Formula	Symmetry	Functional	Result
CsSb2	C2/m	r2SCAN+rVV10	nearest-neighbour spacing d(Sb–Sb) 2.83 Å; nearest-neighbour bond length d(Cs–Sb) 3.93 Å
Cu2 Ge1 Pd1	Fmmm, no. 69	r²SCAN	volume 13 Å3/atom
Sr3Au4Ga2	C2/m	r²SCAN	bulk modulus K 55 GPa
Al4 Co3	R-3m, no. 166	r²SCAN	maximum spin moment within an atomic sphere 0.51 μB
ScAu	Pm-3m	r²SCAN	rigidity modulus 41.8 GPa; elastic modulus (E) 112 GPa; Poisson's ratio (μ) 0.34; ρ_calc 10.4 g/cm^3; hydrostatic bulk modulus 117 GPa; universal anisotropic index 0.56
CsCmW2O8	C2/c	r²SCAN	average Cs Bader charge 0.88 e; average Bader charge of Cm 2.25 e; average W Bader charge 3.07 e; average O Bader charge -1.16 e
Ce1 Cs1 S1 Se1	P-6m2, no. 187	r2SCAN+rVV10	volume 33 Å3/atom
H3 Ni1 Rb1	P63/mmc, no. 194	HSE	maximum absolute local magnetic moment on Ni (atomic-sphere integration) 1.10 μB